Calculated properties

DFT-r2SCAN predicts that cubic Zr6Rh16Si7 (Fm-3m, #225) has a modulus of rigidity of 89.3 GPa, an elastic modulus of 237 GPa, a lateral contraction ratio ν of 0.33, a density ρ of 9.26 g cm⁻³, a hydrostatic bulk modulus of 228 GPa and a universal anisotropy index A^U of 0.10. DFT-r2SCAN predicts that monoclinic Rh3PtGe4 (Pm, #6) has a CIELAB lightness L* of 77, a CIE a* of -2, a b* (CIELAB color) of 1 and a C* (CIELAB color) of 2.